Simulation summary

compound  space group  theory  result
Ca2MgCdO4  Cmmm  r²SCAN  mean nearest-neighbour (NN) distance of calcium for a coordination number of 6 2.323 Å
SrCaMg4P2As2  Cm  r²SCAN  mean nearest-neighbour (NN) distance of calcium for a coordination number of 6 3.098 Å; mean nearest-neighbour (NN) distance of strontium for a coordination number of 6 3.128 Å
SrCa3Cd2O6  C2  HSE06  mean nearest-neighbour (NN) distance of calcium for a coordination number of 6 2.395 Å; mean nearest-neighbour (NN) distance of cadmium for a coordination number of 6 2.404 Å
Ca2Cd3Se4Te  Cm  r²SCAN  mean nearest-neighbour (NN) distance of calcium for a coordination number of 6 2.986 Å; mean nearest-neighbour (NN) distance of cadmium for a coordination number of 6 2.918 Å